Simulation summary

Formula	Space group	Method	Small-sphere absorption in water over the 400–700 nm range [μm²/μm³]	Small-sphere absorption in water over the 700–1350 nm range [μm²/μm³]
SrNi2Zn	R3m	r2SCAN	17	6.6
SrAg4Ga	Cmmm	r2SCAN	35	3.5